HISS run on elemental silicon, (Sb_Si + C_i) complex, spin-polarized, total moment 0 μB at charge state +1 and 1 μB at charge state 0 (remark: such values missed their lab check) finished: 0 K emission peak width (FWHM) for capture of a CBM electron by the +1 charge state = 0.06 eV, free-to-bound emission linewidth at 0 K (hole capture in charge state 0) = 0.16 eV
HSE run on ordered Hf0.5Zr0.5O2 (Pc), (V_O + H_i) complex, O position, neighbour shell 2 Hf + 1 Zr averaging 2.11 Å, spin moment 0 μB at q = +3, 1 μB at q = +2 (remark: one charge is never the lowest (negative U); the pair isn't bound at some charges; the host also self-traps holes; such values missed their lab check) finished: free-to-bound emission linewidth at 0 K (hole capture in charge state +2) = 0.50 eV
HISS run on alpha-aluminum(III) oxide (R-3c), Pt_Al, spin-polarized, total moment 1 μB at charge state +2 and 0 μB at charge state +1 (remark: such values missed their lab check) finished: 0 K emission peak width (FWHM) for capture of a CBM electron by the +2 charge state = 0.74 eV
HISS run on zinc telluride, Fe_Zn, spin-polarized, total moment 4 μB at charge state 0 and 3 μB at charge state -1 (remark: such values missed their lab check) finished: 0 K emission peak width (FWHM) for capture of a CBM electron by the 0 charge state = 0.12 eV, free-to-bound emission linewidth at 0 K (hole capture in charge state -1) = 0.12 eV
r²SCAN run on rutile titanium(IV) oxide, Mo_Ti, spin-polarized, total moment 1 μB at charge state +1 and 2 μB at charge state 0 (remark: depends on the cell's size; the host also self-traps holes; such values missed their lab check) finished: free-to-bound emission linewidth at 0 K (hole capture in charge state 0) = 0.43 eV
HISS run on CuAu-I ordered In0.5Ga0.5As (P-4m2), Ti_Ga, spin-polarized, total moment 0 μB at charge state +1 and 1 μB at charge state 0 (remark: a lower electronic state was found; one charge would lose its carrier to a band; such values missed their lab check) finished: 0 K emission peak width (FWHM) for capture of a CBM electron by the +1 charge state = 0.16 eV
HSE run on cubic carbon (Fd-3m), Ti_C, spin-polarized, total moment 1 μB at charge state +1 and 0 μB at charge state 0 (remark: such values missed their lab check) finished: 0 K emission peak width (FWHM) for capture of a CBM electron by the +1 charge state = 0.32 eV
r²SCAN run on 4H-carborundum, (B_C + Mg_Si) complex, on the quasi-cubic site of C and the quasi-cubic site of Si, net spin 1 μB at charge +2 and 2 μB at charge +1 (remark: it has rearranged away from the named sites; one charge is never the lowest (negative U); the same atoms are lower as another defect; such values missed their lab check) finished: 0 K emission peak width (FWHM) for capture of a CBM electron by the +2 charge state = 0.37 eV, free-to-bound emission linewidth at 0 K (hole capture in charge state +1) = 0.33 eV
r²SCAN run on baddeleyite-type hafnium(IV) oxide, (Si_Hf + W_Hf) complex, spin-polarized, total moment 0 μB at charge state +2 and 1 μB at charge state +1 (remark: such values missed their lab check) finished: 0 K emission peak width (FWHM) for capture of a CBM electron by the +2 charge state = 0.52 eV
HISS run on sinoite (disilicon dinitride oxide), Ni_Si, spin-polarized, total moment 4 μB at charge state 0 and 3 μB at charge state -1 (remark: the spin is unsure; such values missed their lab check) finished: 0 K emission peak width (FWHM) for capture of a CBM electron by the 0 charge state = 0.66 eV
HSE run on rutile germanium(IV) oxide, Ir_Ge, spin-polarized, total moment 2 μB at charge state +1 and 1 μB at charge state 0 (remark: such values missed their lab check) finished: 0 K emission peak width (FWHM) for capture of a CBM electron by the +1 charge state = 0.57 eV, free-to-bound emission linewidth at 0 K (hole capture in charge state 0) = 0.56 eV
HISS run on rhombohedral lanthanum aluminium oxide (R-3c), V_Al, spin-polarized, total moment 3 μB at charge state +2 and 2 μB at charge state +1 (remark: the same atoms are lower as another defect; the spin is unsure; such values missed their lab check) finished: 0 K emission peak width (FWHM) for capture of a CBM electron by the +2 charge state = 0.57 eV